Experiment gives Se2Sn (CdI2 type (C6), P-3m1) a smallest direct gap of 1.62 eV (direct transition, optical absorption). We ran mBJ on tetragonal Se2Sn (space group I-42d) and found that its calculated minimum direct band gap is 2.066 eV.
In experiments on unstrained SiC (3C, F-43m), the smallest direct gap is 6.0 eV (298 K). We ran LDA on 4H-SiC (space group P63mc) (+1.5% biaxial strain in the (0001) plane) and found that its calculated minimum direct band gap is 3.307 eV.
We ran HSE03 on InAlO3 (space group R32) and found that its calculated minimum direct band gap is 4.329 eV.
We ran HSEsol on Al2BiSe4 (space group P4/nnc) and found that its calculated minimum direct band gap is 3.007 eV.
We ran PBEsol on a sheet of ZnGa2O4 and found that its calculated minimum direct band gap is 0.603 eV.
We ran HSEsol on orthorhombic Ba3O9Ti2Zr (space group Pmm2) and found that its calculated minimum direct band gap is 3.939 eV.
We ran WC on monoclinic Cs2PbSe3 (space group C2/m) and found that its calculated minimum direct band gap is 0.928 eV.
We ran GW (G₀W₀@PBE) on HfPtSi (space group F-43m) (+1% biaxial strain in the (110) plane) and found that its calculated minimum direct band gap is 2.257 eV.